- TiSi in Cmmm: GGA-PBE (remark: doubtful: it includes the strain energy of another functional's geometry) formation energy from the elements -0.53 eV/atom [lab value: TiSi (Pnma): formation enthalpy -39.2 kcal/mol (298 K)]
- Ta₂NbC₃ in I4/mmm: PET-OMat-S (machine-learned potential) formation energy from the elements -0.60 eV/atom
- NbMo in Pm3̄m: GGA-PBE formation energy from the elements -0.13 eV/atom
- Cs₂InBiBrCl₅ in I4mm: GGA-PBE formation energy from the elements -1.44 eV/atom
- RhCo in P6̄m2: DFT-LDA (remark: doubtful: it includes the strain energy of another functional's geometry) formation energy from the elements 0.15 eV/atom
- rutile hafnium(IV) oxide in P4₂/mnm: r2SCAN meta-GGA (remark: doubtful: it includes the strain energy of another functional's geometry) formation energy from the elements -3.89 eV/atom [lab value: HfO2 (monoclinic, P21/c): formation enthalpy -1144.7 kJ/mol (298 K)]
- ordered In₀.₂₅Ga₀.₇₅N in Cm: PET-OMAD-S+D3(BJ) (machine-learned potential) formation energy from the elements -0.48 eV/atom
- 3R-tungsten(IV) sulfide, two-dimensional structure, 1-layer slab: PET-OMat-S+D3(BJ) (machine-learned potential) formation energy from the elements -0.86 eV/atom
- Hf₂CN in Pmmn: GGA-PBE formation energy from the elements -1.45 eV/atom
- Cd₆S₄TeSe in C222: MACE-MPA-0 (machine-learned potential) formation energy from the elements -0.60 eV/atom
- 3R-niobium(IV) sulfide in R3m, two-dimensional structure, 1-layer slab: r2SCAN+D3(BJ) formation energy from the elements -1.18 eV/atom
- BaSr₂Sn₃O₉ in P3̄m1: r2SCAN meta-GGA formation energy from the elements -2.49 eV/atom